Computed values

The reaction Cl* + H* → HCl(g) (recombinative desorption) at neighbouring atoms of two dimers in one row (Si-Cl and Ge-H) on otherwise clean Si0.5Ge0.5(001)-2×1, strained to the lattice of Si (−2.0%) (2.36 nm² cell) was studied in transition-state theory on rev-vdW-DF2//r²SCAN+rVV10 (remark: r2SCAN+rVV10 missed its lab check on barriers; one random arrangement of the alloy; the products lie above the transition state; the saddle may be that of another motion), where its log10 of the rate constant of crossing the barrier in s⁻¹ (400 °C) equals 1.9, its log10 of the rate constant of crossing the barrier in s⁻¹ (600 °C) equals 4.6, its log10 of the rate constant of crossing the barrier in s⁻¹ (800 °C) equals 6.3 and its log10 of the rate constant of crossing the barrier in s⁻¹ (1000 °C) equals 7.5. Within transition-state theory on rev-vdW-DF2//r²SCAN+rVV10, the reaction N-H* + Si(nPr)(OMe)3 → N-Si(nPr)(OMe)2* + MeOH (first ligand exchange) on beta-Si3N4 (0001) surface, 6.0 NH2/nm² + 6.0 NH/nm² (1.50 nm² supercell) (remark: r2SCAN+rVV10 missed its lab check on barriers; a higher saddle may lie on the way) is found to have a log10 of the rate constant of crossing the barrier in s⁻¹ (from the adsorbed state, 100 °C) of -1.9, a log10 of the rate constant of crossing the barrier in s⁻¹ (from the adsorbed state, 200 °C) of 1.0, a log10 of the rate constant of crossing the barrier in s⁻¹ (from the adsorbed state, 300 °C) of 2.9 and a log10 of the rate constant of crossing the barrier in s⁻¹ (from the adsorbed state, 400 °C) of 4.2. Within transition-state theory on HSE06-D3(BJ)//r²SCAN+rVV10, the reaction O-SiH(NMe2)2* + H2O → O-SiH(NMe2)(OH)* + HNMe2 (co-reactant's ligand exchange; following O-H* + SiH(NMe2)3 → O-SiH(NMe2)2* + HNMe2; the grafted Si is bonded to one O of the surface) on OH-terminated amorphous SiO2 (4.1 OH/nm²) (1.45 nm² supercell) (remark: r2SCAN+rVV10 missed its lab check on barriers; a higher saddle may lie on the way; one patch of a glass that a learned potential made) is found to have a log10 of the rate constant of crossing the barrier in s⁻¹ (from the adsorbed state, 300 °C) of 8.8 and a log10 of the rate constant of crossing the barrier in s⁻¹ (from the adsorbed state, 400 °C) of 9.5. The reaction P (adatom) + Si (top layer) → P (top layer) + Si (adatom) (an adatom's exchange into the top layer) on clean Si(001)-2×1, strained by −1.5% in its plane (2.29 nm² cell) was studied in transition-state theory on rev-vdW-DF2//r²SCAN+rVV10 (remark: not checked against measurements), where its log10 of the rate constant of crossing the barrier in s⁻¹ (400 °C) equals 6.5, its log10 of the rate constant of crossing the barrier in s⁻¹ (600 °C) equals 8.0, its log10 of the rate constant of crossing the barrier in s⁻¹ (800 °C) equals 9.0 and its log10 of the rate constant of crossing the barrier in s⁻¹ (1000 °C) equals 9.6.